First-principles data

Compound  Case  Functional  Remark  Result
abstraction AlH(CH₃)₂(g) + Br(g) → AlH(CH₂)(CH₃)(g) + HBr(g)  -  PW6B95-D3(BJ)//ωB97X-D3(BJ)  the same calculation in ωB97M-V missed its lab check on activation energies; the saddle lies below the separated products  activation enthalpy at 298 K relative to the separated reactants on the doublet surface 25.6 kJ mol⁻¹
protonolysis reaction GeCl₃NH₂(g) + NH₃(g) → GeCl₂(NH₂)₂(g) + HCl(g)  -  PW6B95-D3(BJ)//ωB97X-D3(BJ)  the same calculation in ωB97M-V missed its lab check on activation energies; the saddle lies below the separated products  activation enthalpy ΔH‡ at 298 K for the singlet pathway from isolated reactants 35.1 kJ mol⁻¹
protonolysis reaction Ta(CH₃)₃Cl₂(g) + CH₃SH(g) → Ta(CH₃S)(CH₃)₃Cl(g) + HCl(g)  -  PW6B95-D3(BJ)//ωB97X-D3(BJ)  the same calculation in ωB97M-V missed its lab check on activation energies  activation enthalpy ΔH‡ at 298 K for the singlet pathway from isolated reactants 72.8 kJ mol⁻¹
gas-phase abstraction W((CH3)3CN)2(N(CH3)2)2 + CH3 → W(CH3C(CH2)(CH3)N)((CH3)3CN)(N(CH3)2)2 + CH4  -  r2SCAN-D4//ωB97X-D3(BJ)  the same calculation in ωB97M-V missed its lab check on activation energies  activation enthalpy at 298 K relative to the separated reactants on the doublet surface 34.7 kJ mol⁻¹
protonolysis reaction Ti(NH₂)Br₃(g) + NH₃(g) → Ti(NH₂)₂Br₂(g) + HBr(g)  -  PW6B95-D3(BJ)//ωB97X-D3(BJ)  the same calculation in ωB97M-V missed its lab check on activation energies; the saddle lies below the separated products  activation enthalpy ΔH‡ at 298 K for the singlet pathway from isolated reactants 56.5 kJ mol⁻¹
gas-phase oxidative addition of GeH₄ to CuCl to form CuH(GeH₃)Cl  -  CCSD(T)//ωB97X-D3(BJ)  the same calculation in ωB97M-V missed its lab check on activation energies; a large T1 diagnostic; its basis overbinds saddles with such heavy atoms, so the barrier is probably too low  enthalpy barrier at 298 K with respect to the free reactants on the triplet potential energy surface 259.9 kJ mol⁻¹
protonolysis reaction Ga(CH₃O)₂(CH₃)(g) + CH₃OH(g) → Ga(CH₃O)₃(g) + CH₄(g)  -  CCSD(T)//ωB97X-D3(BJ)  the same calculation in ωB97M-V missed its lab check on activation energies; its basis overbinds saddles with such heavy atoms, so the barrier is probably too low  activation enthalpy ΔH‡ at 298 K for the singlet pathway from isolated reactants 66.0 kJ mol⁻¹
the gas-phase protolysis Sn(CH3)2Cl2 + HCl → Sn(CH3)Cl3 + CH4  -  PW6B95-D3(BJ)//ωB97X-D3(BJ)  the same calculation in ωB97M-V missed its lab check on activation energies  activation enthalpy ΔH‡ at 298 K for the singlet pathway from isolated reactants 111.0 kJ mol⁻¹
the gas-phase oxidative addition Pt(CH3)2(cod) + H2S → PtH(CH3)2(cod)(SH)  cod: 1,5-cyclooctadiene  PBE0-D3(BJ)//ωB97X-D3(BJ)  the same calculation in ωB97M-V missed its lab check on activation energies; part of the path wasn't followed, so the barrier may be higher  activation enthalpy ΔH‡ at 298 K for the singlet pathway from isolated reactants 83.7 kJ mol⁻¹
gas-phase oxidative addition of SiH₄ to Pt(CH₂CHCH₂)₂ to form PtH(CH₂CHCH₂)₂(SiH₃)  -  CCSD(T)//ωB97X-D3(BJ)  the same calculation in ωB97M-V missed its lab check on activation energies; its basis overbinds saddles with such heavy atoms, so the barrier is probably too low  activation enthalpy ΔH‡ at 298 K for the singlet pathway from isolated reactants 33.1 kJ mol⁻¹
the gas-phase protolysis TiF4 + CH3C(O)OH → Ti(CH3C(O)O)F3 + HF  -  ωB97M-V//ωB97X-D3(BJ)  this method missed its lab check on activation energies; the saddle lies below the separated products  activation enthalpy ΔH‡ at 298 K for the singlet pathway from isolated reactants 16.1 kJ mol⁻¹
vapor-phase conversion of In(CH₃)₃ and GeH₄ into InH(CH₃)₂ and GeH₃CH₃ by exchange of ligands  -  ωB97M-V//ωB97X-D3(BJ)  not checked against measurements  activation enthalpy ΔH‡ at 298 K for the singlet pathway from isolated reactants 142.9 kJ mol⁻¹
vapor-phase conversion of GaH(C₂H₅)₂ and SiH₄ into GaH₂(C₂H₅) and SiH₃CH₂CH₃ by exchange of ligands  -  PW6B95-D3(BJ)//ωB97X-D3(BJ)  not checked against measurements  activation enthalpy ΔH‡ at 298 K for the singlet pathway from isolated reactants 98.6 kJ mol⁻¹
gas-phase protolysis Ni(CH2CHCH2)Cp + CH3C(O)OH → Ni(CH2CHCH2)(CH3C(O)O) + CpH  -  ωB97M-V//ωB97X-D3(BJ)  this method missed its lab check on activation energies; part of the path wasn't followed, so the barrier may be higher  activation enthalpy ΔH‡ at 298 K for the singlet pathway from isolated reactants 62.1 kJ mol⁻¹
vapor-phase conversion of SiF₄ and GeH₄ into SiHF₃ and GeH₃F by exchange of ligands  -  r2SCAN-D4//ωB97X-D3(BJ)  not checked against measurements  activation enthalpy ΔH‡ at 298 K for the singlet pathway from isolated reactants 184.3 kJ mol⁻¹
gas-phase ligand exchange B(CH3)3 + Si(CH3)3(N(CH3)2) → B(CH3)2(N(CH3)2) + Si(CH3)4  -  ωB97M-V//ωB97X-D3(BJ)  not checked against measurements  activation enthalpy ΔH‡ at 298 K for the singlet pathway from isolated reactants 134.2 kJ mol⁻¹